Calculations on an O atom (bonded to 1 Ga and 2 Zn; 2.78 Å from the defect) at interstitial H (charge -1; as H on metal; nearest metals In at 1.7 Å, Ga at 2.9 Å, In at 2.9 Å, Ga at 3.4 Å and Ga at 3.5 Å) in underdense amorphous InGaZnO₄ of density 5.53 g/cm³ with HSE06 on r²SCAN geometries (remark: such values missed their lab check; a learned potential made the glass; usually not the lowest form at this charge; includes a lasting rearrangement of the glass) yield a nuclear quadrupole coupling constant C_Q of ¹⁷O of 6.01 MHz.